| Compound | Symmetry | Method | Formation energy from the elements [eV atom⁻¹] |
|---|---|---|---|
| Pb2HgSnS4 | Pmm2 | BEEF-vdW | -0.41 |
| LiAgAl2Se4 | I-42m | BEEF-vdW | -0.85 |
| LiRh2NiC | P4/mmm | PBEsol | -0.07 |
| Sb3AlN3P | P3m1 | HSE06 | 0.26 |
| Mg2CdP2 | P3m1 | PET-OMAD-S (machine-learned potential) | -0.45 |
| PbCd4Se5 | Imm2 | PET-MAD-S 1.6 (machine-learned potential) | -0.68 |
| WNi3In2 | P4/mmm | LDA | -0.04 |
| BaSr2Mg | Fm-3m | r2SCAN | 0.03 |